Calculated properties

## Ni3AuInBi in No. 156, neutral nickel vacancy defect (next to 3 Au, 3 Bi, 2 In and 6 Ni), pure-element reservoirs, 36-atom supercell
DFT (PBEsol) results
formation energy E_f: -0.65 eV